Calculated properties

Calculations on CCr<sub>3</sub>N<sub>4</sub>Ta<sub>2</sub> (Amm2) (lattice fixed to that of Ta<sub>2</sub>Nb<sub>3</sub>CN<sub>4</sub>) with revPBE yield a computed band gap of 0.00 eV.